Crystal  Symmetry  System  expt.  Functional  Remark  Result
MnSr2Te2F2  P-4m2, #115  Cu_Mn, 1 of 4 replaced  -  GGA-PBEsol  doubtful: the moment doesn't fit the electron count, so bands are partly filled on this k-mesh  total spin magnetic moment of the cell 4.222 μB; maximum local spin moment 3.964 μB
FeSbSe  P21/c  (010) surface, 6.0 Å film  -  r²SCAN+rVV10  -  surface energy 1.20 J/m2
ScZr2In3  Cmmm  (100) surface, 4.4 Å film  -  HSE12+SOC  -  density of states within about 0.2 eV of the Fermi energy 0.434 states/eV per atom
PdNbHf  P4/nmm, #129  -  -  MACE-MPA-0 (machine-learned potential)  without LO-TO splitting  highest Γ-point phonon frequency 177 cm-1
ε-FeSi  -  vanadium incorporated on the Si sublattice, 1 of 16 replaced  -  r²SCAN  doubtful: the cells may be in different spin or electronic states, so their differences needn't come from the stated change  cell length a 4.445 Å; average distance from the dopant site to its 13 nearest neighbors 2.541 Å; change in average atomic volume 2.922 %
YAuSi  P63mc  -  -  HSE  -  theoretical VBM–CBM gap 0.00 eV
Pd3MgO6  Cmmm, #65  -  -  HSE  -  theoretical widest band gap in the vicinity of the Fermi level 1.331 eV; theoretical ε(lowest unoccupied) − ε(highest occupied) 1.331 eV
Sn3PtS7Se  Cm  -  -  GGA-PBEsol  -  theoretical widest band gap in the vicinity of the Fermi level 0.801 eV; theoretical ε(lowest unoccupied) − ε(highest occupied) 0.801 eV
SnGe  P63/mmc, #194  -  -  LDA  -  density of states within about 0.2 eV of the Fermi energy 0.044 states/eV per atom
AlAuS2 (110)  P2/c, #13  15.7 Å thin film  -  optPBE-vdW  doubtful: it includes the strain energy of another functional's geometry  surface energy 0.68 J/m2
cubic TiSrO3  Pm-3m, #221  -  bulk modulus 174.1 GPa (perovskite, cubic, 298 K, adiabatic, from single-crystal elastic constants, ultrasonic pulse)  r²SCAN  -  bulk modulus B0 191 GPa
VN  I41md, #109  Mn_V, 1 of 18 replaced  -  LDA  doubtful: the moment doesn't fit the electron count, so bands are partly filled on this k-mesh  total spin magnetic moment of the cell 1.617 μB; maximum local spin moment 1.135 μB
MnBaCO3F2  P63/m, #176  Sr_Ba, 1 of 6 replaced  -  r²SCAN+rVV10  -  substitution energy E_sub 0.47 eV
TiHf2Se3Te3  P3m1, #156  Sb_Te (site 1 of 3), 1 of 12 replaced  -  r²SCAN+D3(BJ)  -  density of states within about 0.4 eV of the Fermi energy 0.246 states/eV per atom
Ir6FeCr  Pmma, #51  -  -  GGA-PBEsol  not the ground state  density of states within about 0.4 eV of the Fermi energy 0.987 states/eV per atom; spin polarization ratio near the Fermi energy 10.51 %; maximum local spin moment 2.579 μB
VTi2CN2 (001)  I4/mmm, #139  12.7 Å thin film  -  LDA  -  E_vac − EF 3.53 eV